Calculated properties

Compound & Space group & Case & measured & Theory & Remark & Result \\
\hline
GdVO4 & I41/amd & - & - & LDA+U & - & maximum site-projected spin moment 6.859 μ_B \\
Y2LuAlO6 & No. 148 & -1% (10-10) biaxial strain & - & r²SCAN & - & unit-cell edge length c 13.20 Å; density ρ 6.632 g/cc; average nearest-neighbour interatomic distance 1.999 Å; shortest Lu–X distance (X in the first shell) 2.170 Å; largest Lu–ligand distance in the first coordination shell 2.185 Å; strain perpendicular to the (10-10) plane 0.578 % \\
MgBe2SeS2 & No. 9 & - & - & PBE0-1/3+SOC & - & calculated minimum direct energy gap 5.190 eV \\
Cu2CdGeSe3Te & No. 8 & ε_[010] = -1%, uniaxial & - & TPSS & - & calculated band gap 0.00 eV \\
AuInSn & No. 10 & - & - & GGA-PBEsol & without LO-TO splitting & highest-frequency Γ mode without LO–TO splitting 144 cm-1 \\
InSbO4 & I41/amd & - & - & GGA-PBEsol & - & softest optical mode frequency at q = 0 (negative if unstable) -33.38 cm-1 \\
ZnScS2 & R-3m & - & - & PET-OMAD-S (machine-learned potential) & - & volume per atom 17.0 Å3/atom \\
LaSF & P-6m2 & on the lattice of LaSeF & unstrained LaSF (tetragonal, PbFCl type, P4/nmm): optical gap = 3.0 eV (diffuse reflectance) & SCAN & - & calculated minimum direct energy gap 2.096 eV \\
BaTeF6 & No. 12 & - & - & HSE & doubtful & CBM effective mass 1.23 mₑ \\
HgBe3S2Se2 & No. 25 & - & - & GW (G0W0@r²SCAN) & - & calculated minimum direct energy gap 2.750 eV \\
Heusler MgPd2In & - & lattice fixed to that of TiPd2In & - & HISS & - & N(E) within ~0.2 eV of EF 0.289 states/eV per atom; mean Fermi speed 12.40 10⁵ m/s \\
BaCdGa3 & No. 22 & - & - & PET-OMAD-S (machine-learned potential) & - & highest Γ-point phonon frequency of the simulation cell 195.3 cm-1 \\
scheelite CaWO4 & - & ε_[001] = +3%, uniaxial & - & OFR2 & - & strain energy 3.377 meV per atom; σ (uniaxial, tension positive) 3.042 GPa \\
K3LuV2O8 & No. 164 & - & - & GGA-PBEsol & - & softest optical mode frequency at q = 0 (negative if unstable) 24.31 cm-1; average ε∞ 3.456; n∞ (orientational average) 1.859; birefringence (ne − no) -0.026 \\
B1 CdO & - & ε_[001] = -0.8%, uniaxial & unstrained CdO (Fm-3m): smallest direct gap = 2.3 eV (approximate) & r²SCAN+D3(BJ) & doubtful: the gap is so narrow that the bands may be crossed or inverted & calculated minimum direct energy gap 1.545 eV \\
Cs3KH4 & Cmmm & - & - & r²SCAN & - & static dielectric constant ε0 10.0 \\